Computed values

[rMS-RPBEl] AuCu5 [Cmmm], (100) surface, 7.3 Å film (remark: doubtful: it includes the strain energy of another functional's geometry): surface energy σ = 1.49 J m-2
[r²SCAN] Na4SnSe4(0 0 1) surface [P-421c], thickness t = 10.9 Å: surface energy σ = 0.36 J m-2
[r2SCAN+SOC] HfZr2TiN4(11-20) surface [P-6m2], thickness t = 7.7 Å (remark: doubtful: it includes the strain energy of another functional's geometry): surface energy σ = 2.56 J m-2
[r2SCAN+SOC] HfH2Se2(0 1 0) surface [C2/m], thickness t = 11.4 Å (remark: doubtful: it includes the strain energy of another functional's geometry): surface energy σ = 0.45 J m-2
[PET-OMat-S (machine-learned potential)] phenacite-type Ge3N4(10-10) surface, thickness t = 13.9 Å: surface energy σ = 1.53 J m-2
[HSE] KLiS(11-20) surface [P63/mmc], thickness t = 6.2 Å: surface energy σ = 0.50 J m-2
[vdW-DF-C09] LaNi2GeN [Cmcm], (100) surface, 5.5 Å film (remark: doubtful: it includes the strain energy of another functional's geometry): surface energy σ = 2.13 J m-2
[LDA] TaMo [P4/nmm], (100) surface, 9.6 Å film (remark: doubtful: it includes the strain energy of another functional's geometry): surface energy σ = 3.90 J m-2
[HISS] SnAs(10-10) surface [P63/mmc], thickness t = 3.4 Å (remark: doubtful: it includes the strain energy of another functional's geometry): surface energy σ = 0.60 J m-2
[LDA] VW2(0 0 1) surface [I4/mmm], thickness t = 13.9 Å: surface energy σ = 4.87 J m-2
[HSE] IrCo5Ni(1 0 0) surface [I4mm], thickness t = 6.3 Å (remark: doubtful: it includes the strain energy of another functional's geometry): surface energy σ = 2.10 J m-2
[AM05] ScAgCuIn [F-43m], (110) surface, 11.5 Å film (remark: doubtful: it includes the strain energy of another functional's geometry): surface energy σ = 1.44 J m-2
[r²SCAN] Li2SiO3(1 1 0) surface [Cmc21], thickness t = 9.3 Å: surface energy σ = 1.08 J m-2
[WC] Ta5VMo4(1 1 0) surface [P4/mmm], thickness t = 6.8 Å (remark: doubtful: it includes the strain energy of another functional's geometry): surface energy σ = 3.09 J m-2
[r²SCAN] Fe5Sn(1 0 0) surface [C2/m], thickness t = 14.3 Å: surface energy σ = 2.17 J m-2
[PET-MAD-S 1.6 (machine-learned potential)] In8Al(1 0 0) surface [I4/mmm], thickness t = 10.1 Å: surface energy σ = 0.39 J m-2
[HSE] NaLiTe [Pnma], (100) surface, 11.4 Å film: surface energy σ = 0.56 J m-2
[r²SCAN] In2AlP3(1 1 0) surface [Cmc21], thickness t = 4.0 Å: surface energy σ = 0.60 J m-2
[HSE] Ca3N2(10-11) surface [P-3m1], thickness t = 8.9 Å: surface energy σ = 0.73 J m-2
[r2SCAN+SOC] AuAg4In(1 0 0) surface [Cmmm], thickness t = 8.2 Å: surface energy σ = 0.97 J m-2
[HSE] Mg5AgIn4(1 1 0) surface [P4/mmm], thickness t = 9.2 Å (remark: doubtful: it includes the strain energy of another functional's geometry): surface energy σ = 0.65 J m-2
[r2SCAN+rVV10] ZnBi2O4(0 1 0) surface [C2/m], thickness t = 6.8 Å: surface energy σ = 0.79 J m-2
[GGA-PBEsol] TaNO(1 1 0) surface [I41md], thickness t = 9.7 Å: surface energy σ = 1.82 J m-2
[BEEF-vdW] Ba2Mg3Pt2(1 1 0) surface [C2/m], thickness t = 4.0 Å (remark: doubtful: it includes the strain energy of another functional's geometry): surface energy σ = 0.63 J m-2